Calculated properties

## CaF2-type PtAl2, under 3 GPa
LDA results
density of states within about 0.2 eV of the Fermi energy: 0.382 states/eV per atom
mean carrier speed at the Fermi energy: 10.05 10⁵ m/s